Within DFT (PBEsol), HfSnSiGeO8 (I-4m2) is found to have a calculated minimum vertical band gap of 2.892 eV.